DFT results

Q: What does DFT-PBEsol give for Pt<sub>3</sub>Rh [Pm-3m]?
A: The electronic density of states near the Fermi level (within about 0.2 eV) is 1.794 states/eV per atom, the Drude plasma energy ħω_p averaged over directions is 8.351 eV and the product of resistivity and electron mean free path, averaged over directions is 3.484 10⁻¹⁶ Ω m².